Computed values

DFT-r2SCAN gives a (010)-oriented surface of TaInO4 [Pnc2] (top layer O, then O, from the bulk band edges) an ionization potential (IP) of 9.15 eV.

r2SCAN with HSE06 band edges predicts that Sm on Ca's site in CaGe2O5 [Pbam] (remark: 4f levels left out) has an E(0/+1) - E_VBM of 4.83 eV and an E_CBM - E(0/+1) of 0.04 eV.

r2SCAN with HSE06 band edges gives the point defect Se_As in Cu4KAsS4 [P2_1] (remark: further charges may be stable) an E(−1/+1) - E_VBM of 0.93 eV, an E_CBM - E(−1/+1) of 1.32 eV, an E(−3/−1) - E_VBM of 1.79 eV and an E_CBM - E(−3/−1) of 0.45 eV.

r2SCAN+rVV10 predicts that a (110)-oriented surface of AlGaAg2Se4 [I-4] (top layer Se, then AgAl, from the bulk band edges) has an ionization potential (IP) of 5.84 eV.